SCAN run on chalcopyrite MgSiAs2, neutral arsenic vacancy, cell size N_atoms = 32 finished: net spin magnetisation per cell = 1 μB, largest local magnetic moment (spin contribution) = 0.112 μB
hybrid DFT (HSE06) run on Hf3ZrS7Se (space group P1), vanadium-on-hafnium substitution (site 2 of 3), substitution level 1/6 (remark: doubtful) finished: net spin magnetisation per cell = 1 μB, largest local magnetic moment (spin contribution) = 1.373 μB
PBE+D3(BJ) run on Ga4AlP3As2 (space group Cm), neutral phosphorus vacancy (next to 2 Al and 2 Ga), cell size N_atoms = 30 (remark: doubtful: the moment doesn't fit the electron count, so bands are partly filled on this k-mesh) finished: net spin magnetisation per cell = 0.768 μB, largest local magnetic moment (spin contribution) = 0.071 μB
rSCAN run on GaAlO3 (space group R3c), Pb substituting for Ga, 1 in 8 finished: net spin magnetisation per cell = 1 μB, largest local magnetic moment (spin contribution) = 0.232 μB
PW91 run on In3Ga2AlN6 (space group P3m1), zinc-on-indium substitution (site 1 of 3), 16.7% Zn-doped (remark: doubtful) finished: net spin magnetisation per cell = 0.205 μB, largest local magnetic moment (spin contribution) = 0.188 μB
DFT (r2SCAN) run on pyrochlore La2Ti2O7 (space group Fd-3m), cerium-on-lanthanum substitution, substitution level 1/8 finished: net spin magnetisation per cell = 1 μB, largest local magnetic moment (spin contribution) = 0.862 μB
DFT-PBEsol run on orthorhombic LaScO3 (space group Pnma), neutral Sc vacancy, 40-atom cell finished: net spin magnetisation per cell = 3 μB, largest local magnetic moment (spin contribution) = 0.246 μB
revPBE+D3 run on Ga4TeSe2S (space group P3m1), phosphorus-on-selenium substitution (site 2 of 2), 12.5% P-doped (remark: doubtful) finished: net spin magnetisation per cell = 0.080 μB, largest local magnetic moment (spin contribution) = 0.017 μB
DFT-PBE run on In2PAs (space group P3m1), neutral P vacancy (site 2 of 2), 32-atom cell (remark: doubtful) finished: net spin magnetisation per cell = 0.445 μB, largest local magnetic moment (spin contribution) = 0.032 μB
DFT-PBEsol run on Li2S (space group Immm), bismuth-on-sulfur substitution, doped at 1 in 8, biaxially strained by +3.6% in the (110) plane (remark: doubtful: the moment doesn't fit the electron count, so bands are partly filled on this k-mesh) finished: net spin magnetisation per cell = 0.781 μB, largest local magnetic moment (spin contribution) = 0.348 μB
WC run on SnSi7 (space group P-4m2), phosphorus-on-silicon substitution (site 3 of 4), substitution level 1/28 (remark: doubtful) finished: net spin magnetisation per cell = 0.001 μB, largest local magnetic moment (spin contribution) = 0.000 μB
LDA+U run on natisite-type Li2TiGeO5, bismuth-on-germanium substitution, substitution level 1/4 finished: net spin magnetisation per cell = 1 μB, largest local magnetic moment (spin contribution) = 0.176 μB
DFT (r2SCAN) run on Cs2Tl2Cl3F3 (space group R3m), lead-on-thallium substitution (site 1 of 2), substitution level 1/6 (remark: doubtful) finished: net spin magnetisation per cell = 1 μB
DFT (r2SCAN) run on Ga3Al2NP4 (space group R3m), sulfur-on-phosphorus substitution (site 3 of 4), 6.25% S-doped (remark: doubtful) finished: net spin magnetisation per cell = 0.355 μB, largest local magnetic moment (spin contribution) = 0.028 μB
LAK run on Li2TaNbO6 (space group R3), mercury-on-lithium substitution (site 1 of 2), substitution level 1/8 finished: net spin magnetisation per cell = 0.990 μB, largest local magnetic moment (spin contribution) = 0.228 μB
DFT (r2SCAN) run on W3MoS7Se (space group P3m1), antimony-on-selenium substitution, substitution level 1/4 (remark: doubtful: the moment doesn't fit the electron count, so bands are partly filled on this k-mesh) finished: net spin magnetisation per cell = 0.875 μB, largest local magnetic moment (spin contribution) = 0.118 μB
PBEsol+D3 run on AlBN2 (space group P3m1), neutral boron vacancy, -1% biaxial strain in the (0001) plane, 36-atom supercell (remark: doubtful: the moment doesn't fit the electron count, so bands are partly filled on this k-mesh) finished: net spin magnetisation per cell = 1.149 μB, largest local magnetic moment (spin contribution) = 0.111 μB
DFT-PBEsol run on Li2TaPO6 (space group R3), ruthenium-on-phosphorus substitution, substitution level 1/4 (remark: doubtful) finished: net spin magnetisation per cell = 3.001 μB, largest local magnetic moment (spin contribution) = 1.844 μB
revPBE run on Mg3ZnO4 (space group R-3m), fluorine-on-oxygen substitution (next to 3 Mg and 3 Zn), substitution level 1/16 (remark: doubtful) finished: net spin magnetisation per cell = 0.001 μB, largest local magnetic moment (spin contribution) = 0.000 μB
mBJ run on SiO2 (space group I4_1/amd), silver-on-silicon substitution, substitution level 1/10 finished: net spin magnetisation per cell = 1 μB, largest local magnetic moment (spin contribution) = 0.390 μB
TPSS run on calcite-type InBO3, neutral indium vacancy, cell size N_atoms = 40 finished: net spin magnetisation per cell = 3 μB, largest local magnetic moment (spin contribution) = 0.267 μB
DFT-PBE run on 3C-SiC, phosphorus-on-carbon substitution, substitution level 1/27 (remark: doubtful) finished: net spin magnetisation per cell = 0.000 μB, largest local magnetic moment (spin contribution) = 0.000 μB
PBE+D3(BJ) run on NaBiAsBr (space group R3m), neutral bromine vacancy, cell size N_atoms = 28 (remark: doubtful) finished: net spin magnetisation per cell = 0.349 μB, largest local magnetic moment (spin contribution) = 0.022 μB
r²SCAN+D3(BJ) run on BaSb2O6 (space group P-31m), neutral Sb vacancy, 27-atom cell finished: net spin magnetisation per cell = 5 μB, largest local magnetic moment (spin contribution) = 0.632 μB
revPBE run on Sc2InN3 (space group P-3m1), germanium-on-indium substitution, biaxial ε_∥ = +3% in (0001) ({111} in cubic indices), 1/4 substitution (remark: doubtful) finished: net spin magnetisation per cell = 0.003 μB, largest local magnetic moment (spin contribution) = 0.001 μB
DFT (LDA) run on GeBi2Te4, bromine-on-tellurium substitution (next to 6 Bi) in a sheet, biaxial strain ε_∥ = +3%, Br doping level 6.25% (remark: doubtful: the moment doesn't fit the electron count, so bands are partly filled on this k-mesh) finished: net spin magnetisation per cell = 0.554 μB, largest local magnetic moment (spin contribution) = 0.060 μB
DFT (LDA) run on BaSrSb4O12 (space group P2/m), neutral antimony vacancy (site 2 of 2), cell size N_atoms = 36 finished: net spin magnetisation per cell = 5 μB, largest local magnetic moment (spin contribution) = 0.839 μB
hybrid DFT (HSE06) run on GaAl5Sb6 (space group Cm), neutral Sb vacancy (site 6 of 6), 36-atom cell finished: net spin magnetisation per cell = 1 μB, largest local magnetic moment (spin contribution) = 0.070 μB
DFT (r2SCAN) run on Sn2GeSi5 (space group Cm), neutral tin vacancy (site 3 of 4), cell size N_atoms = 48 (remark: doubtful) finished: net spin magnetisation per cell = 0.335 μB, largest local magnetic moment (spin contribution) = 0.041 μB
DFT-PBE run on ZnGeN2 (space group P3m1), carbon-on-nitrogen substitution (next to 1 Ge and 3 Zn), substitution level 1/18 (remark: doubtful: the moment doesn't fit the electron count, so bands are partly filled on this k-mesh) finished: net spin magnetisation per cell = 0.704 μB, largest local magnetic moment (spin contribution) = 0.144 μB
DFT (LDA) run on Sr2MgWO6 (space group I4/m), neutral Mg vacancy, 40-atom cell (remark: doubtful: the moment doesn't fit the electron count, so bands are partly filled on this k-mesh) finished: net spin magnetisation per cell = 0.807 μB, largest local magnetic moment (spin contribution) = 0.127 μB
SCC-DFTB+LJ (tight binding) run on graphite (C) (space group P63/mmc), neutral C vacancy (site 1 of 2), 48-atom cell (remark: doubtful: the moment doesn't fit the electron count, so bands are partly filled on this k-mesh) finished: net spin magnetisation per cell = 2.142 μB, largest local magnetic moment (spin contribution) = 0.521 μB